1. initially clean Mo(100) with 7.6 S atoms added per nm², recoil ejection of MoS from the surface, outward kick normal to the surface on all of MoS including shared ligands, 9 Mo-Mo, 3 Mo-S, 4 S-Mo bonds to the surface, Mo 1.25 Å below the highest atom, A = 0.79 nm², T = 0 K: r²SCAN molecular dynamics (remark: not checked against measurements) estimated outward kinetic energy of the ejected MoS after a recoil of 10.25 eV 0.55 eV, estimated outward kinetic energy of the ejected MoS after a recoil of 13.15 eV 3.81 eV